Simulation summary

formula & symmetry & system & method & remark & result \\
\hline
ZrPS & P4/nmm & (100) surface, 3.6 Å film & GGA-PBEsol & - & density of states within about 0.2 eV of the Fermi level 0.998 states/eV per atom \\
Y$_{5}$Bi$_{4}$S & I4/m & (001) slab, thickness t = 12.3 Å & r2SCAN meta-GGA & - & density of states within about 0.2 eV of the Fermi level 0.248 states/eV per atom \\
RuCoGa$_{2}$ & Fm$\bar{3}$m & (110) slab, thickness t = 4.1 Å & r2SCAN+rVV10 & - & density of states within about 0.2 eV of the Fermi level 0.573 states/eV per atom; spin polarisation near the Fermi level -31.00 %; largest spin moment on one atom 1.836 μB \\
TaReSi & P$\bar{6}$2m & (10$\bar{1}$0) slab, thickness t = 5.9 Å & r2SCAN+SOC & - & density of states within about 0.2 eV of the Fermi level 0.718 states/eV per atom \\
YAl & Pm-3m & (110) surface, 12.6 Å film & vdW-DF3-opt1 & - & density of states within about 0.2 eV of the Fermi level 0.556 states/eV per atom \\
TiRhCu & I4mm & (110) slab, thickness t = 4.4 Å & r2SCAN meta-GGA & - & density of states within about 0.2 eV of the Fermi level 0.875 states/eV per atom \\
CaAu$_{2}$GaAl & - & (100)-oriented slab, thickness ≈ 8 Å, Mg substituted for the outermost Al & HSE06 hybrid DFT & - & density of states within about 0.2 eV of the Fermi level 0.467 states/eV per atom \\
Sr$_{2}$YCu$_{3}$O$_{6}$ & P4/mmm & (101) slab, thickness t = 10.7 Å & BEEF-vdW & doubtful & density of states within about 0.2 eV of the Fermi level 0.307 states/eV per atom \\
Sc4Zr & I4/m & (110) surface, 10.1 Å film & HSE06 hybrid DFT & - & density of states within about 0.2 eV of the Fermi level 0.953 states/eV per atom \\
LaIr2Ga2 & P4/nmm & (100) surface, 4.3 Å film & r2SCAN meta-GGA & - & density of states within about 0.2 eV of the Fermi level 0.471 states/eV per atom \\
Mg5In & Amm2 & (100) surface, 6.5 Å film & r2SCAN meta-GGA & - & density of states within about 0.2 eV of the Fermi level 0.525 states/eV per atom \\
Fe$_{6}$Ge$_{2}$P & P$\bar{6}$2m & (10$\bar{1}$0) slab, thickness t = 16.4 Å & GGA-PBEsol & - & density of states within about 0.2 eV of the Fermi level 0.798 states/eV per atom; spin polarisation near the Fermi level -63.45 %; largest spin moment on one atom 2.471 μB \\
Ni$_{2}$Se$_{3}$ & R$\bar{3}$c & (10$\bar{1}$1) slab, thickness t = 5.0 Å & r2SCAN meta-GGA & - & density of states within about 0.2 eV of the Fermi level 0.680 states/eV per atom \\
Ti$_{2}$TaBi & P4/mmm & (110) slab, thickness t = 12.3 Å & HISS & - & density of states within about 0.2 eV of the Fermi level 0.424 states/eV per atom \\
Ag$_{5}$Al$_{3}$ & - & (100)-oriented slab, t$_{film}$ ≈ 9 Å, surface ∥ parent {103}_tet, Cu replacing the outermost Ag & HSE12 & - & density of states within about 0.2 eV of the Fermi level 0.273 states/eV per atom \\
Fe$_{6}$Co$_{5}$Ni & P$\bar{3}$m1 & (10$\bar{1}$0) slab, thickness t = 3.4 Å & GGA-PBEsol & doubtful & density of states within about 0.2 eV of the Fermi level 0.946 states/eV per atom; spin polarisation near the Fermi level -51.80 % \\
Mg$_{3}$TiRh$_{4}$ & R$\bar{3}$m & (10$\bar{1}$0) slab, thickness t = 6.3 Å & r2SCAN meta-GGA & - & density of states within about 0.2 eV of the Fermi level 0.558 states/eV per atom \\
MgPt$_{2}$Ni & I4/mmm & (100) slab, thickness t = 3.9 Å & r2SCAN meta-GGA & doubtful & density of states within about 0.2 eV of the Fermi level 0.828 states/eV per atom; spin polarisation near the Fermi level -40.28 % \\
V2MoAu & P4/mmm & (110) surface, 6.6 Å film & vdW-DF3-opt1 & - & density of states within about 0.2 eV of the Fermi level 1.200 states/eV per atom \\
Hf$_{3}$Zn$_{2}$ & P4/mmm & (101) slab, thickness t = 9.5 Å & HSE06 hybrid DFT & - & density of states within about 0.2 eV of the Fermi level 0.600 states/eV per atom \\
YPt$_{2}$Pd$_{3}$ & R$\bar{3}$m & (0001) slab, thickness t = 14.0 Å & r2SCAN+SOC & - & density of states within about 0.2 eV of the Fermi level 0.708 states/eV per atom \\
RhNi$_{4}$ & I4/m & (110) slab, thickness t = 4.0 Å & r2SCAN meta-GGA & - & density of states within about 0.2 eV of the Fermi level 1.276 states/eV per atom; spin polarisation near the Fermi level -73.70 %; largest spin moment on one atom 1.036 μB \\
Zr3Nb2N5 & C2/m & (110) surface, 12.0 Å film & HSE06 hybrid DFT & - & density of states within about 0.2 eV of the Fermi level 0.256 states/eV per atom \\
Nb3IrPt2 & P4/mmm & (110) surface, 6.0 Å film & vdW-DF-C09 & - & density of states within about 0.2 eV of the Fermi level 0.989 states/eV per atom \\